First-principles data

[r2SCAN+rVV10] Ti5Si4(101) [P4_12_12] on a BAs(110) [F-43m] substrate, fit 2: shortest distance across the interface = 1.96 Å, interface dipole potential = -0.465 eV